First-principles data

## 2H-NbS2 (P63/mmc)
TASK results
electronic density of states near the Fermi level (within about 0.4 eV): 0.685 states/eV per atom

## tetragonal Ti7Bi (I4/mmm), neutral titanium antisite on the bismuth site (Ti_{Bi}), 32-site supercell
r2SCAN+SOC results
electronic density of states near the Fermi level (within about 0.4 eV): 1.264 states/eV per atom

## tetragonal Pd5Se8 (I-4m2), neutral palladium vacancy defect (Vac_{Pd}) (6-fold site), 26-site supercell
r2SCAN results
electronic density of states near the Fermi level (within about 0.4 eV): 0.463 states/eV per atom

## triclinic Ta2NbMo2S10 (P1), iodine substitutional on sulfur (I_{S}) (site 5 of 10), site fraction 1/20
HSE06+D3(BJ) results
electronic density of states near the Fermi level (within about 0.4 eV): 0.245 states/eV per atom

## FePtPd2 (P4/mmm)
BEEF-vdW results
electronic density of states near the Fermi level (within about 0.4 eV): 1.026 states/eV per atom
spin polarisation near the Fermi level: -47.09 %
highest spin magnetic moment among all atomic sites: 3.200 Bohr magnetons

## triclinic La4Pd2Ag5 (P-1)
HSE03 results
electronic density of states near the Fermi level (within about 0.4 eV): 0.604 states/eV per atom

## monoclinic LaY3Si4 (Cm)
mBEEF results
electronic density of states near the Fermi level (within about 0.4 eV): 0.577 states/eV per atom

## tetragonal MoPtNi2 (I4/mmm), neutral molybdenum vacancy defect (Vac_{Mo}), 32-site supercell
vdW-DF-cx results
electronic density of states near the Fermi level (within about 0.4 eV): 0.891 states/eV per atom

## cubic ScZr3O (Pm-3m), bismuth substitutional on scandium (Bi_{Sc}), site fraction 1/8
PBEsol results
electronic density of states near the Fermi level (within about 0.4 eV): 0.987 states/eV per atom

## orthorhombic La2CuO4
r2SCAN-L results
electronic density of states near the Fermi level (within about 0.4 eV): 0.146 states/eV per atom

## tetragonal Ba2Sr4Bi3O2 (I4/mmm)
r2SCAN results
electronic density of states near the Fermi level (within about 0.4 eV): 0.599 states/eV per atom

## monoclinic Ba4Ga2O (P21/m)
PBEsol results
electronic density of states near the Fermi level (within about 0.4 eV): 0.776 states/eV per atom

## hexagonal CuGe (P63/mmc), neutral copper vacancy defect (Vac_{Cu}), 32-site supercell
BEEF-vdW results
electronic density of states near the Fermi level (within about 0.4 eV): 0.329 states/eV per atom

## orthorhombic Hf3CSb (Cmcm), chlorine substitutional on carbon (Cl_{C}), site fraction 1/6
r2SCAN+D3(BJ)-ATM results
electronic density of states near the Fermi level (within about 0.4 eV): 0.373 states/eV per atom

## Fe4Al3B2 (P4/mmm), Pt substituting for Fe (14-fold site), 1 in 16
BLYP results
electronic density of states near the Fermi level (within about 0.4 eV): 0.404 states/eV per atom

## hexagonal ZrZn3 (P63/mmc), niobium substitutional on zirconium (Nb_{Zr}), site fraction 1/6
EV93 results
electronic density of states near the Fermi level (within about 0.4 eV): 0.396 states/eV per atom